Computed values

| crystal | symmetry | functional | average distance from the N site to its 4 nearest neighbors [Å] |
|---|---|---|---|
| ordered In0.75Ga0.25N | Cm | DFT (PBEsol) | 2.109 |
| GaAl2N2As | Cm | DFT (PBEsol) | 1.992 |